Simulation summary

amorphous InGaZnO₄ with a low mass density of 5.53 g cm⁻³, 11 O atoms (those within 4 Å of the defect) at interstitial H (charge -1; as H on metal; nearest metals In at 1.8 Å, In at 2.0 Å, In at 3.3 Å, Zn at 3.4 Å and Ga at 3.4 Å); DFT-r2SCAN (remark: not checked against measurements; a learned potential made the glass; usually not the lowest form at this charge; without the cell's charged background, about 0.2 eV higher per unit of positive charge); mean initial-state O 1s binding-energy shift (relative to the same atoms without the defect): -0.19 eV